Calculated properties

[ωB97M-V//r2SCAN+rVV10 with a CCSD(T) cluster correction] hydroxylated low-cristobalite SiO2(101) with 4.9 non-geminal silanols per nm², etch step (*NH)(*O)2SiF + HF(g) + NH3(g) → (*O)2SiF2···*NH2 + NH3(g) (HF adding across the Si-N back bond, with NH3 as the proton's relay; NH in place of one of the site's O neighbours), 1.63 nm² supercell (remark: not checked against measurements): energy change of reaction, separated reactants to products after desorption = -0.44 eV, reaction energy to the adsorbed products, referenced to the separated reactants, excluding desorption = -1.00 eV, desorption energy of the product molecule = 0.56 eV
[r2SCAN+rVV10] rearranged, fluorinated (-111) surface of monoclinic HfO2 with fluorine on it, after adsorbing 4.6 molecules of HF per square nanometer, removal of one surface atom as HfF4(g), 1.31 nm² supercell (remark: not checked against measurements; a rebuilt layer, which a real surface needn't reach; an upper bound): E_rem, lowest value among the sites found, any ligands sourced from the surface = 2.14 eV
[r2SCAN+rVV10] polar orthorhombic (Pca21) ZrO2 with Sc on 12.5% of the cation sites and compensating vacancies on 3.12% of the O sites, (001) film at +2% biaxial strain, one quasi-random Zr28Sc4O62 cell, single domain, axis 1 the long one and 3 along the polarization as counted from fluorite (remark: the polar phase is strongly distorted): e33 (clamped-ion) = 0.48 C/m2, internal-strain contribution to the piezoelectric constant e33 = -2.01 C/m2, clamped-ion component C33 of the elastic tensor = 405 GPa
[CCSD(T)//ωB97X-D3(BJ)] gaseous TiCl4(PH3), name: tetrachloro(phosphine)titanium (remark: not checked against measurements): ionization energy without geometry relaxation = 10.20 eV
[LAK on r2SCAN geometries] amorphous Ga-Zn oxide (Ga:Zn = 1:2), O atom (bonded to 2 Ga and 2 Zn at 1.89 to 2.21 Å), defect-free, quenched sample 7 (remark: such values missed their lab check; a learned potential made the glass): C_Q(¹⁷O) = -3.06 MHz
[harmonic transition-state theory on rev-vdW-DF2] elementary step CH3CH(CH3)OH* → CH3CH(CH2)OH* + H* on PF3-covered Mo(110) with 3.6 preadsorbed PF3 per nm², supercell area of 1.12 nm² (remark: this method missed its lab check on clean surfaces' barriers; any barrier to entering the layer is left out; may be too fast, as any rise to the separated fragments isn't counted): log10 of the reactive sticking coefficient at 300 °C, neglecting site blocking by the layer = 0.0
[rev-vdW-DF2//r2SCAN+rVV10] Rh(111) slab, initially bare, with S surface coverage of 5.4 atoms per square nanometre, 0.75 nm² supercell (remark: r2SCAN+rVV10 missed its lab check on level shifts; r2SCAN+rVV10's magnetism here may be an artefact): vacuum level relative to the Fermi level = 5.33 eV, shift in work function (ΔΦ) caused by the surface modification = -0.11 eV
[transition-state theory on HSE06-D3(BJ)//r2SCAN+rVV10] amorphous-phase Al2O3 with a clean, unfunctionalized surface, etch step CHF3(g) → CF2 (near the surface, with no covalent bond to it) + F (on 1 Al) + H (on 1 O) (CHF3 breaking its C-F bond), cell area 1.11 nm² (remark: not checked against measurements; one patch of a glass that a learned potential made; other bonds change too): base-10 logarithm of the reaction rate in s⁻¹ per unoccupied site, starting from the gaseous reactant at 1 Torr and 25 °C = 0.3, base-10 logarithm of the reaction rate in s⁻¹ per unoccupied site, starting from the gaseous reactant at 1 Torr and 250 °C = 0.9, base-10 logarithm of the reaction rate in s⁻¹ per unoccupied site, starting from the gaseous reactant at 1 Torr and 600 °C = 1.6, log10 of the rate constant in s⁻¹ for reaction from the adsorbed state at 25 °C = 3.5, log10 of the rate constant in s⁻¹ for reaction from the adsorbed state at 250 °C = 7.5, log10 of the rate constant in s⁻¹ for reaction from the adsorbed state at 600 °C = 9.7
[HSE06 on r2SCAN geometries] a-In–Ga–Zn–O with cation ratio In:Ga:Zn = 5:1:3, In atom (bonded to 5 O; 3.29 Å from the defect) at an O vacancy with one H 2.5 Å away (charge -1; as H on metal; the missing O was bonded to 2 In, 1 Ga and 1 Zn; the metals nearest to the vacant site are In at 1.8 Å, In at 1.9 Å, In at 2.7 Å, In at 3.3 Å and Ga at 3.6 Å) (remark: such values missed their lab check, which had only other elements; a learned potential made the glass; it may ionize in a larger cell; metals trap two of the electrons, and in HSE06 such forms are almost never as stable as charge +1): ¹¹⁵In nuclear quadrupole coupling constant (C_Q) = -218 MHz
[RPBE on r2SCAN geometries] disilicon dinitride oxide, O knock-on, sinoite structure, axes c < b < a, PKA bonded to 2 Si, 200-atom supercell, 0 K, recoil about 3° off the line of one of its bonds, towards that neighbour, 3° from the nearest bond direction, 84° from the c axis, impact parameter 0.1 Å to the Si atom 1.6 Å ahead, single trajectory at 51.4 eV PKA energy (remark: not checked against measurements): stored energy E_stored of the displacement damage after structural relaxation = 19.83 eV
[r2SCAN on HSE06 geometries] rutile titanium dioxide (P42/mnm), chromium replacing titanium, charge -1, spin 3/2, about D2h symmetry: N↑ − N↓ summed over all Cr atoms = 2.74 electrons, N↑ − N↓ summed over all O atoms = 0.11 electrons, N↑ − N↓ summed over all Ti atoms = 0.15 electrons
[PBEsol + non-self-consistent spin-orbit coupling on rescaled r2SCAN geometries] Ru2Al3 (I4/mmm), free-standing 1.43 nm thick (001) film, 10 atomic layers, both faces Al-terminated and cut 1.26 Å above the next Ru layer, 300 K, current along [110] (remark: not checked against measurements): ballistic conductance per width G/W at -0.2 eV relative to the Fermi level = 10.4 G₀/nm, ballistic conductance per width G/W at -0.1 eV relative to the Fermi level = 9.49 G₀/nm, ballistic conductance per width G/W at +0.1 eV relative to the Fermi level = 8.35 G₀/nm, ballistic conductance per width G/W at +0.2 eV relative to the Fermi level = 7.78 G₀/nm
[HSE06 on r2SCAN geometries] amorphous In-Ga oxide (In:Ga = 1:2), O atom (bonded to 2 In and 1 Ga; 3.80 Å from the defect) at interstitial H (charge +1; as a hydroxyl; nearest metals In at 2.5 Å, In at 2.5 Å, In at 2.7 Å, Ga at 2.7 Å and Ga at 2.7 Å) (remark: such values missed their lab check; a learned potential made the glass): C_Q(¹⁷O) = 5.47 MHz
[RPBE on rescaled r2SCAN geometries] copper (Fm-3m), freestanding 1.14 nm thick membrane with (110) surface orientation, made, slab of 9 atomic layers, ordered H adlayer (5.5 atoms/nm²) on the top surface, 300 K, transport along [1-10] (remark: not checked against measurements): G_ball/W = 10.8 G₀/nm, ballistic Landauer conductance per cross-sectional area G/A = 0.715 ×10¹⁵ S/m², ballistic G/A as a fraction of the bulk value = 0.640, conductivity relative to bulk at the same constant relaxation time = 0.373, ballistic conductance normalised by that of the bare film for the same transport direction = 0.626
[r2SCAN ΔSCF on HSE06 geometries] SiO2 layer on the (110) surface of silicon, O atom (bonded to 2 Si at 1.61 to 1.65 Å with an angle of 152°; 3.4 Å from the defect's centre; 0.4 Å into the amorphous SiO2 from the interface) at interstitial O (charge 0; 0.7 Å into the Si from the interface) in a stack (remark: atoms' shifts narrowly missed their lab check; one small model of the interface): O 1s core-level shift with respect to the mean binding energy in the interior of a-SiO2 without the defect = -0.92 eV
[LAK on r2SCAN geometries] a-InZnO (In:Zn = 1:5), O atom (bonded to 1 In and 3 Zn at 1.97 to 2.11 Å), quenched, defect-free, sample ID 4 (remark: such values missed their lab check; a learned potential made the glass): C_Q(¹⁷O) = 3.04 MHz
[DD-r2SCAN] calcium fluoride (Fm-3m), yttrium replacing calcium, N↑ − N↓ equivalent to 1 μB at q = 0 and 0 μB at q = -1, higher-lying local minimum at q = 0 (remark: one charge is never the lowest (negative U); a lower electronic state was found; such values missed their lab check): Franck–Condon shift dFC in charge state 0, from the geometry of charge state -1 = 1.48 eV, Huang–Rhys factor S for relaxation in charge state 0 from the geometry of charge state -1 = 38, ħΩ (charge 0, 0/-1 configuration coordinate) = 32 meV, Franck–Condon shift dFC in charge state -1, from the geometry of charge state 0 = 1.45 eV, Huang–Rhys factor S for relaxation in charge state -1 from the geometry of charge state 0 = 37, ħΩ (charge -1, 0/-1 configuration coordinate) = 33 meV
[LAK on r2SCAN geometries] a-In–Ga–Zn–O with cation ratio In:Ga:Zn = 3:2:1, O atom (bonded to 4 In at 2.14 to 2.44 Å), quenched, defect-free, sample ID 4 (remark: such values missed their lab check; a learned potential made the glass): C_Q(¹⁷O) = 3.16 MHz
[DFT (r2SCAN)] H_i near the HfO2/InP(001) interface with In termination, 4.5 Å into the InP from interface 2, the lower cation-terminated (001) face of InP against HfO2, bonded to 1 H at charge +1, bonded to 1 In at charge -1 (remark: one site in one model; shallow levels aren't counted; the defect moves or rebonds away from this site; its depth differs with its charge): stable charge from the valence band maximum to the conduction band minimum of InP = 1 e
[r2SCAN-D4/SMD//B3LYP-D4] aqueous-phase reaction of H3PO4 with Si(OH)2(CH2OH)(OSiH3) to form Si(OH)2(CH2OH)(OP(O)(OH)2) and SiH3(OH), solutes in molecular (undissociated) form, 1 M in pure water, implicit solvation only (remark: checked against only a few measurements): free energy of reaction ΔGr (T = 25 °C) = -2.8 kJ mol⁻¹
[DFT (r2SCAN)] a-InZnO (In:Zn = 1:3), Zn atom (bonded to 4 O; 3.36 Å from the defect) at interstitial H (charge -1; as H on metal; nearest metals In at 1.8 Å, Zn at 2.5 Å, Zn at 2.6 Å, Zn at 2.7 Å and Zn at 3.2 Å) (remark: not checked against measurements; a learned potential made the glass; usually not the lowest form at this charge; without the cell's charged background, about 0.2 eV higher per unit of positive charge; with the core hole its sign may differ): initial-state chemical shift of the Zn 1s binding energy from its mean in the defect-free film = -0.74 eV, initial-state chemical shift of the Zn 1s XPS binding energy from the same atom's defect-free value = -0.36 eV
[HSE06 on r2SCAN geometries] a-In–Ga–Zn–O with cation ratio In:Ga:Zn = 4:2:3, Ga atom (neighbours O at 1.82, 1.91 and 1.95 Å; H at 1.57 Å; nearest metal Zn at 2.97 Å; 1.57 Å from the defect) at an O vacancy with one H 2.7 Å away (charge -1; as H on metal; the missing O was bonded to 1 In, 1 Ga and 1 Zn; the metals nearest to the vacant site are Zn at 1.8 Å, In at 1.8 Å, In at 2.8 Å, In at 2.9 Å and Ga at 3.1 Å) (remark: such values missed their lab check; a learned potential made the glass; metals trap two of the electrons, and in HSE06 such forms are almost never as stable as charge +1): gallium-71 quadrupolar coupling C_Q = -25.0 MHz, asymmetry parameter η of the electric field gradient tensor = 0.80
[r2SCAN with half a core hole] amorphous In2O3, O atom (neighbours In at 2.16 Å (which has 6 O), In at 2.17 Å (6 O), In at 2.29 Å (6 O), In at 2.32 Å (6 O), In at 2.53 Å (6 O)), defect-free, quenched sample 5, 1 eV broadening, energy scale calibrated to ZnO's measured peak (remark: not checked against measurements; a learned potential made the glass): cross section at the 1st of 2 maxima in the O K-edge NEXAFS spectrum = 1.21 Mb, peak absorption cross section at the oxygen K edge (2nd peak out of 2) = 1.12 Mb
[r2SCAN on HSE06 geometries] hexagonal lanthanum oxide (P-3m1), silicon-zirconium pair (Si_La–Zr_La), charge +1, spin 1/2, about Cs symmetry, nucleus: La with 7 O at 2.40 to 2.66 Å, 4.01 Å from the atom with the most spin, mean of 2 alike (remark: this charge is never the stable one): net unpaired spin inside the atomic Voronoi polyhedron = 0.005 electrons
[r2SCAN+rVV10 on r2SCAN geometries] free sheet of graphene, one impact of a neutral 25 eV Xe atom, incident along the normal, aimed at a point 0.1 Å from the highest C atom, on a line that passes 0.10 Å from C at the top and 1.36 Å from C at the top, slab at 0 K, at the moment of the greatest force on the projectile (remark: not checked against measurements; one trajectory, not a mean): E_pot relative to the resting slab plus the isolated projectile = 8.77 eV
[r2SCAN+rVV10 on r2SCAN geometries] F-modified Cl-Si(111) (originally one Cl on each top Si, 2.6 F/nm² in place of Cl), recoil ejection of SiF from the surface, SiF group with 3 Si–Si bonds to the solid and its Si at 2.06 Å below the outermost atom, launched as a whole along the outward normal, 1.15 nm² surface cell, T = 0 K (remark: the same calculation in r2SCAN missed its lab check on differences between elements' cohesive energies): frozen-fragment dissociation energy for loss of neutral SiF = 6.39 eV
[r2SCAN+rVV10//rev-vdW-DF2] reaction Zr(N(CH3)2)3Cp(g) + Si2H6(g) → ZrSi2(s) + 3 CH3NCH2(g) + 5/2 C2H4(g) + 2 H2(g) (remark: this method missed its lab check, putting depositions too far uphill): electronic energy of reaction = 4.04 eV, free energy of reaction, ΔGr, at 200 °C and a partial pressure of 1 bar for each gas = 0.05 eV, free energy of reaction, ΔGr, at 300 °C and a partial pressure of 1 bar for each gas = -0.72 eV, free energy of reaction, ΔGr, at 400 °C and a partial pressure of 1 bar for each gas = -1.49 eV
[r2SCAN+rVV10 on rev-vdW-DF2 geometries] bare WC(0001), ending in W, ordered monolayer of the phosphonic acid C4H11O3P (R-PO(OH)2 → RPO3H* + ½ H2, R = butyl), packing density 3.9 molecules/nm², 2 per supercell (remark: this kind of calculation missed its lab check; such changes were mostly too negative): change in work function after coating (Δφ) = -2.90 eV
[ωB97X-D3(BJ)] vapor-phase oxidative addition (OA) step Mo(C6H6)(CO)2 + CH3OH → MoH(C6H6)(CH3O)(CO)2 (remark: the path may end in a higher isomer of the product): entropy of reaction at 298 K and 1 bar = -168.0 J/(mol K), zero-point vibrational energy contribution to the heat of reaction = -3.7 kJ mol⁻¹
[r2SCAN+rVV10] antipolar orthorhombic (Pbca) ZrO2 with La on 3.12% of the cation sites and H on 1.56% of the anion sites, stress-free, one quasi-random Zr31LaO63H cell (remark: not checked against measurements): shortest lattice parameter of the pseudocubic cell = 5.050 Å, median of the three pseudocubic lattice parameters = 5.102 Å, longest pseudocubic axis = 5.270 Å
[ωB97M-V//ωB97X-D3(BJ)] gas-phase dissociative ionization e⁻ + Hf(OMe)4(SMe2) → Hf(OMe)4 + Me2S⁺ + 2 e⁻ (remark: not checked against measurements): thermodynamic threshold (T = 0 K) = 8.99 eV
[PBEsol ΔSCF on HSE06 geometries] SiO2 on a 4H-SiC(11-20) substrate, O atom (bonded to 1 C at 1.42 Å and 1 Si at 1.68 Å with an angle of 116°; 1.4 Å from the defect's centre; 0.4 Å into the amorphous SiO2 from the interface) at a Si vacancy (charge +1; spin moment 1 μB; 0.7 Å into the 4H-SiC from the interface) in a stack (remark: atoms' shifts narrowly missed their lab check; one small model of the interface; includes a wider rearrangement of the stack; atoms move off their sites): initial-state O 1s CLS vs. the mean line of the defect-free a-SiO2 interior = 1.49 eV, screening contribution to the O 1s binding-energy shift with respect to the average inside the a-SiO2 without the defect = -1.21 eV